Simulation summary

* Ca3BAsO3 (No. 194): r2SCAN meta-GGA (remark: without LO-TO splitting) ω_max(Γ) 1299 cm^-1
* AlNiRuMg (No. 216): DFT (PBEsol) (remark: without LO-TO splitting) ω_max(Γ) 352 cm^-1
* Ba2Mg (I4/mmm): PET-MAD-S 1.6 (machine-learned potential) (remark: without LO-TO splitting) ω_max(Γ) 152 cm^-1
* TiIrCu (I4mm): DFT (PBEsol) (remark: without LO-TO splitting) ω_max(Γ) 264 cm^-1
* Zn3Hg2STe4 (No. 160), same cell size and shape as Cd2Zn3STe4: PET-OMAD-S+D3(BJ) (machine-learned potential) (remark: without LO-TO splitting) ω_max(Γ) 313 cm^-1
* Na2HgGeTeSSe2 (P1): PET-OMAD-S (machine-learned potential) (remark: without LO-TO splitting) ω_max(Γ) 359 cm^-1
* NbMoCu6 (P4/mmm): HSE06 hybrid DFT (remark: without LO-TO splitting) ω_max(Γ) 249 cm^-1
* BiGaMg2O6 (No. 146): r2SCAN meta-GGA (remark: without LO-TO splitting) ω_max(Γ) 641 cm^-1
* LaPtGe3 (I4mm): DFT (PBEsol) (remark: without LO-TO splitting) ω_max(Γ) 241 cm^-1
* GaCo4Y (No. 216), -2% strain applied along the [001] axis: DFT (PBEsol) (remark: without LO-TO splitting) ω_max(Γ) 324 cm^-1
* HfSe3 (P21/m), +2.25% shear strain between [100] and [010]: optB88-vdW (remark: doubtful: the smearing may have much effect on the result; without LO-TO splitting) ω_max(Γ) 267 cm^-1; vs experiment: unstrained HfSe3 (P21/m): highest zone-centre phonon = 295 cm⁻¹ (298 K, Ag mode, Raman)
* PtZrGe (No. 11): DFT (PBEsol) (remark: without LO-TO splitting) ω_max(Γ) 275 cm^-1
* calcium monoaluminate (No. 11), (001) biaxial strain, ε = -1.6%: SevenNet-0 (machine-learned potential) (remark: without LO-TO splitting) ω_max(Γ) 739 cm^-1
* Cu3Pd2 (No. 12): DFT (PBEsol) (remark: without LO-TO splitting) ω_max(Γ) 229 cm^-1
* Cu2ZrSc (No. 99): MACE-MPA-0 (machine-learned potential) (remark: without LO-TO splitting) ω_max(Γ) 194 cm^-1
* LaAl2Ca (No. 225): PET-OMAD-S (machine-learned potential) (remark: without LO-TO splitting) ω_max(Γ) 223 cm^-1